## loss of F⁻ from gaseous CuF(OH)⁻ to give Cu(OH)
ωB97M-V//ωB97X-D3(BJ) results
remark: not checked against measurements; the double hybrid and the other functionals disagree
0 K dissociation energy: 3.49 eV

## gaseous BH(NMe3)⁺, doublet, cation of: hydrido(trimethylamine)boron
ωB97X-D3(BJ) results
distance from central B to ligand H: 1.192 Å
B–N distance: 1.514 Å
angle between the B–H and B–N bonds: 121 degrees

## amorphous Al2O3 with 7.2 OH groups/nm², C atom (bonded to 2 F, and to O and Al of the surface) of intact adsorbed CF2, coverage 0.90 × 10¹⁴ cm⁻²
r2SCAN ΔSCF on r2SCAN+rVV10 geometries results
remark: not checked against measurements; one small patch, and a learned potential made the glass; the surface is metastable, as it has a lower form; at best metastable, as a reacted form is lower; a bond of the surface opens
C 1s CLS relative to C coordinated to 2 F in an isolated CF2 molecule: -3.95 eV
C 1s initial-state shift vs. C bound to 2 F in CF2(g): -1.36 eV
C 1s core-level shift minus its initial-state part, relative to C bonded to 2 F in gas-phase CF2: -2.59 eV

## *CH3CH(CH3)OH → *CH3C(CH3)OH + *H on CO*-precovered Rh(111), 9.9 CO* nm⁻², cell cross-section 1.01 nm^2
harmonic transition-state theory on rev-vdW-DF2 results
remark: this method missed its lab check on clean surfaces' barriers; the barrier may be too low, as DFT didn't follow the whole path; any barrier to entering the layer is left out; may be too fast, as any rise to the separated fragments isn't counted
log10 γ (reaction probability per gas-phase collision with the surface, no blocking by the layer, 300 °C): -3.5